{"compound": "Ta2Nb5Pd", "space_group": "I4/mmm", "method": "DFT-r2SCAN", "remark": "metallic, and in good metals electrons carry most of the heat", "bulk over shear modulus": 3.38, "longitudinal sound speed [km/s]": 4.92, "transverse sound speed [km/s]": 2.26, "mean sound speed [km/s]": 2.55, "Debye temperature [K]": 293, "minimum lattice thermal conductivity [W/(m K)]": 0.78}